Calculated properties

- PbBe<sub>4</sub>SSe<sub>4</sub> (Imm2): PET-MAD-S 1.6 (machine-learned potential) formation energy -0.8 eV/atom